First-principles data

| Compound | System | Theory | Remark | Result |
|---|---|---|---|---|
| O vacancy near the interface of orthorhombic Hf0.5Zr0.5O2(100) on amorphous Al2O3 | 2.1 Å into the orthorhombic Hf0.5Zr0.5O2 from interface 1, total charge +1, reaction: H in the O vacancy → the vacancy + H on a nearby anion | r2SCAN meta-GGA | one path at one site in one model; the end is hardly a minimum; not checked against measurements | reverse reaction barrier 0.02 eV; E_FS − E_IS 3.03 eV |
| O vacancy near the a-Al2O3/monolayer-WSe2 interface | 1.7 Å into the amorphous Al2O3 from interface 1, total charge +2, reaction: H in the O vacancy + H on a nearby anion → the vacancy + H2 | r2SCAN+rVV10 | one path at one site in one model; may include a change elsewhere in the stack; a higher saddle may be missing; an end point may not be fully relaxed; more than one step, with one saddle converged; not checked against measurements | reverse reaction barrier 2.33 eV |
| (10-10) face of α-quartz SiO2 carrying 7.6 vicinal silanol groups per nm² | etch step (*O)SiF3 + HF(g) + H2O(g) → *OH + H2O(g) + SiF4(g) (HF breaking the last Si-O back bond, with H2O as the proton's relay; once the site has reacted with 2 HF), 1.31 nm² cell | HSE06-D3(BJ)//r2SCAN+rVV10 with a CCSD(T) cluster correction | r2SCAN+rVV10 missed its lab check on barriers; a higher saddle may lie on the way; a lower path may exist; the saddle covers only a later part of the step; the saddle covers only part of the step | transition-state energy relative to the adsorbed products 1.06 eV |
| oxygen vacancy near the a-HfO2/a-InGaZn4O7 interface | 5.4 Å into the amorphous HfO2 from interface 1, total charge +2, reaction: H in the O vacancy + H on a nearby anion → the vacancy + H2 | HSE06 hybrid DFT | one path at one site in one model; the vacancy has moved by the end; not checked against measurements | reverse reaction barrier 0.33 eV; E_FS − E_IS 0.92 eV |